Calculations on Mg2CoZn2In (space group C2/m) with r²SCAN+rVV10 yield a volume per atom of 16 Å³ per atom.
Calculations on AuInAg2 (space group P4/mmm) with HSE06 hybrid DFT yield a volume per atom of 19 Å³ per atom.